Simulation summary

scalar-relativistic CCSD(T) predicts that an isolated neutral Mn–La atom pair (lowest-energy state found, with respect to the isolated atoms) (remark: not checked against measurements) has an interaction energy (0.9 Å apart) of 234.8 eV, an interaction energy (1 Å apart) of 141.0 eV, an interaction energy (1.1 Å apart) of 86.00 eV, an interaction energy (1.2 Å apart) of 52.78 eV, an interaction energy (1.3 Å apart) of 32.29 eV and an interaction energy (1.4 Å apart) of 19.43 eV. scalar-relativistic ωB97M-V gives an isolated pair of neutral Sr and In atoms (lowest electronic state found, relative to the separate atoms) (remark: not checked against measurements) an interaction energy (2.2 Å apart) of 3.543 eV, an interaction energy (2.4 Å apart) of 1.798 eV, an interaction energy (2.6 Å apart) of 0.891 eV and an interaction energy (2.8 Å apart) of 0.324 eV. scalar-relativistic r²SCAN gives an isolated pair of neutral Nb and In atoms (lowest electronic state found, relative to the separate atoms) (remark: not checked against measurements) an interaction energy (1.4 Å apart) of 45.44 eV, an interaction energy (1.5 Å apart) of 30.64 eV, an interaction energy (1.6 Å apart) of 20.54 eV, an interaction energy (1.8 Å apart) of 8.832 eV, an interaction energy (2 Å apart) of 3.043 eV and an interaction energy (2.2 Å apart) of 0.063 eV. scalar-relativistic ωB97M-V gives an isolated pair of neutral He and Li atoms (lowest electronic state found, relative to the separate atoms) (remark: not checked against measurements) an interaction energy (1.2 Å apart) of 1.479 eV, an interaction energy (1.3 Å apart) of 1.030 eV, an interaction energy (1.4 Å apart) of 0.756 eV, an interaction energy (1.5 Å apart) of 0.587 eV, an interaction energy (1.6 Å apart) of 0.479 eV and an interaction energy (1.8 Å apart) of 0.357 eV. scalar-relativistic LDA predicts that an isolated neutral Xe–Hf atom pair (lowest-energy state found, with respect to the isolated atoms) (remark: not checked against measurements) has an interaction energy (0.4 Å apart) of 8359.7 eV, an interaction energy (0.45 Å apart) of 5759.5 eV, an interaction energy (0.5 Å apart) of 4102.1 eV, an interaction energy (0.6 Å apart) of 2235.1 eV, an interaction energy (0.7 Å apart) of 1274.0 eV and an interaction energy (0.8 Å apart) of 754.0 eV. scalar-relativistic CCSD(T) predicts that an isolated neutral Mn–Te atom pair (lowest-energy state found, with respect to the isolated atoms) (remark: not checked against measurements) has an interaction energy (0.3 Å apart) of 8219.9 eV, an interaction energy (0.35 Å apart) of 5555.3 eV, an interaction energy (0.4 Å apart) of 3898.3 eV, an interaction energy (0.45 Å apart) of 2821.8 eV, an interaction energy (0.5 Å apart) of 2051.8 eV and an interaction energy (0.6 Å apart) of 1103.2 eV. scalar-relativistic PBE0 predicts that an isolated neutral Ag–Bi atom pair (lowest-energy state found, with respect to the isolated atoms) (remark: not checked against measurements; lacks spin-orbit coupling, which matters here) has an interaction energy (2 Å apart) of 2.770 eV, an interaction energy (2.2 Å apart) of -0.013 eV and an interaction energy (2.4 Å apart) of -1.125 eV. scalar-relativistic PBE0 predicts that an isolated neutral Pd–Bi atom pair (lowest-energy state found, with respect to the isolated atoms) (remark: not checked against measurements; lacks spin-orbit coupling, which matters here) has an interaction energy (1.2 Å apart) of 137.7 eV, an interaction energy (1.3 Å apart) of 89.00 eV, an interaction energy (1.4 Å apart) of 56.89 eV, an interaction energy (1.5 Å apart) of 36.08 eV, an interaction energy (1.6 Å apart) of 22.54 eV and an interaction energy (1.8 Å apart) of 7.866 eV. scalar-relativistic CCSD(T) predicts that an isolated neutral Ni–Cs atom pair (lowest-energy state found, with respect to the isolated atoms) (remark: not checked against measurements) has an interaction energy (0.45 Å apart) of 3114.1 eV, an interaction energy (0.6 Å apart) of 1213.8 eV, an interaction energy (0.7 Å apart) of 716.0 eV, an interaction energy (0.8 Å apart) of 430.7 eV, an interaction energy (0.9 Å apart) of 258.3 eV and an interaction energy (1 Å apart) of 156.3 eV. scalar-relativistic r²SCAN predicts that an isolated neutral Pd–Os atom pair (lowest-energy state found, with respect to the isolated atoms) (remark: not checked against measurements) has an interaction energy (0.9 Å apart) of 409.2 eV and an interaction energy (1 Å apart) of 246.3 eV. scalar-relativistic r²SCAN gives an isolated neutral Mn–Cu atom pair (lowest-energy state found, with respect to the isolated atoms) (remark: not checked against measurements) an interaction energy (0.25 Å apart) of 7803.1 eV, an interaction energy (0.3 Å apart) of 5042.0 eV, an interaction energy (0.35 Å apart) of 3440.9 eV, an interaction energy (0.4 Å apart) of 2431.7 eV, an interaction energy (0.45 Å apart) of 1673.1 eV and an interaction energy (0.5 Å apart) of 1168.7 eV. scalar-relativistic LDA predicts that an isolated neutral P–Ba atom pair (lowest-energy state found, with respect to the isolated atoms) (remark: not checked against measurements) has an interaction energy (0.6 Å apart) of 871.7 eV, an interaction energy (0.7 Å apart) of 525.6 eV, an interaction energy (0.8 Å apart) of 334.7 eV, an interaction energy (0.9 Å apart) of 226.5 eV, an interaction energy (1 Å apart) of 157.3 eV and an interaction energy (1.1 Å apart) of 108.0 eV. scalar-relativistic Hartree-Fock gives an isolated neutral Y–Ta atom pair (lowest-energy state found, with respect to the isolated atoms) (remark: not checked against measurements; lacks spin-orbit coupling, which matters here) an interaction energy (1.1 Å apart) of 145.8 eV, an interaction energy (1.2 Å apart) of 94.83 eV, an interaction energy (1.3 Å apart) of 62.39 eV, an interaction energy (1.4 Å apart) of 40.87 eV, an interaction energy (1.5 Å apart) of 26.68 eV and an interaction energy (1.6 Å apart) of 17.41 eV. scalar-relativistic Hartree-Fock gives an isolated neutral Mn–Ir atom pair (lowest-energy state found, with respect to the isolated atoms) (remark: not checked against measurements) an interaction energy (0.3 Å apart) of 10576.0 eV, an interaction energy (0.35 Å apart) of 7021.9 eV, an interaction energy (0.4 Å apart) of 4760.5 eV, an interaction energy (0.45 Å apart) of 3328.3 eV, an interaction energy (0.5 Å apart) of 2394.1 eV and an interaction energy (0.6 Å apart) of 1302.8 eV. scalar-relativistic MP2 predicts that an isolated pair of neutral He and Rb atoms (lowest electronic state found, relative to the separate atoms) (remark: not checked against measurements) has an interaction energy (2.2 Å apart) of 0.490 eV, an interaction energy (2.4 Å apart) of 0.294 eV, an interaction energy (2.6 Å apart) of 0.195 eV, an interaction energy (2.8 Å apart) of 0.141 eV, an interaction energy (3 Å apart) of 0.108 eV and an interaction energy (3.25 Å apart) of 0.078 eV. scalar-relativistic CCSD(T) gives an isolated neutral Ar–Zn atom pair (lowest-energy state found, with respect to the isolated atoms) (remark: not checked against measurements) an interaction energy (1.8 Å apart) of 4.336 eV, an interaction energy (2 Å apart) of 2.430 eV, an interaction energy (2.2 Å apart) of 1.422 eV, an interaction energy (2.4 Å apart) of 0.844 eV, an interaction energy (2.6 Å apart) of 0.498 eV and an interaction energy (2.8 Å apart) of 0.289 eV. scalar-relativistic CCSD(T) gives an isolated neutral Sr–Ba atom pair (lowest-energy state found, with respect to the isolated atoms) (remark: not checked against measurements) an interaction energy (0.35 Å apart) of 8229.6 eV, an interaction energy (0.4 Å apart) of 5635.9 eV, an interaction energy (0.45 Å apart) of 4034.5 eV, an interaction energy (0.5 Å apart) of 2998.2 eV, an interaction energy (0.6 Å apart) of 1744.2 eV and an interaction energy (0.7 Å apart) of 1032.3 eV. scalar-relativistic CCSD(T) gives an isolated neutral Tc–Ba atom pair (lowest-energy state found, with respect to the isolated atoms) (remark: not checked against measurements) an interaction energy (0.9 Å apart) of 421.7 eV, an interaction energy (1 Å apart) of 271.4 eV, an interaction energy (1.1 Å apart) of 173.7 eV, an interaction energy (1.2 Å apart) of 112.0 eV, an interaction energy (1.3 Å apart) of 72.02 eV and an interaction energy (1.4 Å apart) of 45.55 eV. scalar-relativistic r²SCAN gives an isolated neutral Rb–Ru atom pair (lowest-energy state found, with respect to the isolated atoms) (remark: not checked against measurements) an interaction energy (0.7 Å apart) of 795.7 eV, an interaction energy (0.8 Å apart) of 493.8 eV, an interaction energy (0.9 Å apart) of 306.8 eV, an interaction energy (1 Å apart) of 190.5 eV, an interaction energy (1.1 Å apart) of 119.8 eV and an interaction energy (1.2 Å apart) of 75.93 eV. scalar-relativistic CCSD(T) gives an isolated neutral Ar–Fe atom pair (lowest-energy state found, with respect to the isolated atoms) (remark: not checked against measurements) an interaction energy (2 Å apart) of 1.883 eV, an interaction energy (2.4 Å apart) of 0.762 eV, an interaction energy (2.6 Å apart) of 0.511 eV, an interaction energy (2.8 Å apart) of 0.325 eV and an interaction energy (3 Å apart) of 0.202 eV. scalar-relativistic CCSD(T) predicts that an isolated neutral Re–Pt atom pair (lowest-energy state found, with respect to the isolated atoms) (remark: not checked against measurements; lacks spin-orbit coupling, which matters here; less sure, as one determinant describes the pair poorly) has an interaction energy (2.2 Å apart) of -2.855 eV. scalar-relativistic MP2 gives an isolated neutral Nb–Pd atom pair (lowest-energy state found, with respect to the isolated atoms) (remark: not checked against measurements) an interaction energy (0.45 Å apart) of 3743.6 eV, an interaction energy (0.5 Å apart) of 2726.0 eV, an interaction energy (0.7 Å apart) of 923.4 eV, an interaction energy (0.8 Å apart) of 541.8 eV, an interaction energy (0.9 Å apart) of 318.5 eV and an interaction energy (1 Å apart) of 191.0 eV. scalar-relativistic ωB97M-V predicts that an isolated pair of neutral La and Au atoms (lowest electronic state found, relative to the separate atoms) (remark: not checked against measurements) has an interaction energy (0.4 Å apart) of 9278.3 eV, an interaction energy (0.45 Å apart) of 6492.0 eV, an interaction energy (0.5 Å apart) of 4695.7 eV, an interaction energy (0.6 Å apart) of 2596.3 eV, an interaction energy (0.7 Å apart) of 1491.6 eV and an interaction energy (0.8 Å apart) of 900.2 eV. scalar-relativistic Hartree-Fock gives an isolated neutral Sn–Sn atom pair (lowest-energy state found, with respect to the isolated atoms) (remark: not checked against measurements) an interaction energy (1.4 Å apart) of 51.43 eV, an interaction energy (1.5 Å apart) of 34.26 eV, an interaction energy (1.6 Å apart) of 23.01 eV, an interaction energy (1.8 Å apart) of 10.46 eV, an interaction energy (2 Å apart) of 4.368 eV and an interaction energy (2.2 Å apart) of 1.270 eV. scalar-relativistic r²SCAN predicts that an isolated pair of neutral Ar and Cu atoms (lowest electronic state found, relative to the separate atoms) (remark: not checked against measurements) has an interaction energy (0.2 Å apart) of 9822.8 eV, an interaction energy (0.25 Å apart) of 6099.3 eV, an interaction energy (0.3 Å apart) of 3926.6 eV, an interaction energy (0.35 Å apart) of 2636.3 eV, an interaction energy (0.4 Å apart) of 1849.0 eV and an interaction energy (0.45 Å apart) of 1348.0 eV. scalar-relativistic MP2 predicts that an isolated pair of neutral Li and N atoms (lowest electronic state found, relative to the separate atoms) (remark: not checked against measurements) has an interaction energy (0.25 Å apart) of 368.3 eV, an interaction energy (0.3 Å apart) of 243.2 eV, an interaction energy (0.35 Å apart) of 165.3 eV, an interaction energy (0.4 Å apart) of 115.4 eV, an interaction energy (0.45 Å apart) of 82.67 eV and an interaction energy (0.5 Å apart) of 60.85 eV. scalar-relativistic MP2 predicts that an isolated neutral B–Sb atom pair (lowest-energy state found, with respect to the isolated atoms) (remark: not checked against measurements) has an interaction energy (0.9 Å apart) of 73.50 eV, an interaction energy (1 Å apart) of 47.27 eV, an interaction energy (1.1 Å apart) of 30.46 eV, an interaction energy (1.2 Å apart) of 19.20 eV, an interaction energy (1.3 Å apart) of 11.49 eV and an interaction energy (1.4 Å apart) of 6.218 eV. scalar-relativistic Hartree-Fock predicts that an isolated neutral Kr–In atom pair (lowest-energy state found, with respect to the isolated atoms) (remark: not checked against measurements) has an interaction energy (3.5 Å apart) of 0.105 eV. scalar-relativistic Hartree-Fock predicts that an isolated neutral Tc–Bi atom pair (lowest-energy state found, with respect to the isolated atoms) (remark: not checked against measurements; lacks spin-orbit coupling, which matters here) has an interaction energy (1.2 Å apart) of 140.6 eV, an interaction energy (1.3 Å apart) of 96.23 eV, an interaction energy (1.4 Å apart) of 66.53 eV, an interaction energy (1.5 Å apart) of 45.56 eV, an interaction energy (1.6 Å apart) of 30.91 eV and an interaction energy (1.8 Å apart) of 14.45 eV. scalar-relativistic MP2 gives an isolated pair of neutral V and Mn atoms (lowest electronic state found, relative to the separate atoms) (remark: not checked against measurements) an interaction energy (0.25 Å apart) of 6561.4 eV, an interaction energy (0.3 Å apart) of 4195.5 eV, an interaction energy (0.35 Å apart) of 2812.6 eV, an interaction energy (0.4 Å apart) of 1975.1 eV, an interaction energy (0.45 Å apart) of 1440.7 eV and an interaction energy (0.5 Å apart) of 1047.8 eV. scalar-relativistic ωB97M-V predicts that an isolated neutral Ge–Kr atom pair (lowest-energy state found, with respect to the isolated atoms) (remark: not checked against measurements) has an interaction energy (0.25 Å apart) of 11649.2 eV, an interaction energy (0.3 Å apart) of 7512.8 eV, an interaction energy (0.35 Å apart) of 5020.9 eV, an interaction energy (0.4 Å apart) of 3514.1 eV, an interaction energy (0.45 Å apart) of 2509.5 eV and an interaction energy (0.5 Å apart) of 1834.4 eV. scalar-relativistic MP2 predicts that an isolated neutral He–N atom pair (lowest-energy state found, with respect to the isolated atoms) (remark: not checked against measurements) has an interaction energy (0.05 Å apart) of 3041.6 eV, an interaction energy (0.07 Å apart) of 1969.7 eV, an interaction energy (0.1 Å apart) of 1208.8 eV, an interaction energy (0.125 Å apart) of 874.6 eV, an interaction energy (0.15 Å apart) of 661.4 eV and an interaction energy (0.2 Å apart) of 407.4 eV.